As measured, unstrained Se (trigonal, P3121) has a hole mass of 1.4 m_e (density-of-states).
Task: estimate the r²SCAN+D3(BJ) result for trigonal Se ((0001)-plane biaxial strain: +1.6%).
Answer: hole mass (harmonic mean over directions) 0.395 m_e, energy relative to the unstrained cell -0.042 meV/atom and mean in-plane stress, positive in tension 0.320 GPa

Task: estimate the DFT (PBEsol) result for AlGaPSb (Pm).
Answer: hole mass (harmonic mean over directions) 0.292 m_e, shear modulus (Hill average) 37.80 GPa, Young's modulus (Hill average) 95.23 GPa, Poisson's ratio (Hill average) 0.260 and Vickers hardness (empirical estimate) 5.708 GPa

Task: estimate the r²SCAN+D3(BJ) result for ordered InSe₀.₅S₀.₅ (R3m).
Answer: hole mass (harmonic mean over directions) 0.284 m_e

Q: What does DFT (PBE) give for WO₃ (P4̄2₁m) ((001)-plane biaxial strain: -2%) (remark: doubtful)?
A: The hole mass (harmonic mean over directions) is 1.625 m_e.

Task: estimate the DFT (PBE) result for NaBiTi₂O₆ (P4/mmm) (remark: doubtful).
Answer: hole mass (harmonic mean over directions) 1.482 m_e

Task: estimate the DFT (PBE) result for BaCaTi₂O₆ (P4/mmm) (remark: doubtful).
Answer: hole mass (harmonic mean over directions) 1.230 m_e

Q: What does rVV10 give for WMo₃Se₄Te₄ (Imm2) ((010)-plane biaxial strain: +0.75%)?
A: The hole mass (harmonic mean over directions) is 1.290 m_e, the energy relative to the unstrained cell is 1.315 meV/atom and the mean in-plane stress, positive in tension is 1.160 GPa.

Q: What does DFT (PBE) give for In2GeSiO7 (Cm) (+2.4% biaxial strain in the (010) plane) (remark: doubtful)?
A: The hole mass (harmonic mean over directions) is 2.721 m_e.

Q: What does DFT (r2SCAN) give for In₆P₅N (P31m)?
A: The hole mass (harmonic mean over directions) is 0.152 m_e.

Task: estimate the DFT (r2SCAN) result for SbNb2PO10 (Pm) (remark: doubtful).
Answer: hole mass (harmonic mean over directions) 4.967 m_e

Task: estimate the DFT (PBE) result for Mg6ZnO7 (R-3m) (+1.6% uniaxial strain along [0001]).
Answer: hole mass (harmonic mean over directions) 1.524 m_e, energy relative to the unstrained cell 2.260 meV/atom and uniaxial stress, positive in tension 4.929 GPa

Q: What does r²SCAN+D3(BJ) give for perovskite CsCdF₃ (remark: doubtful)?
A: The hole mass (harmonic mean over directions) is 1.071 m_e.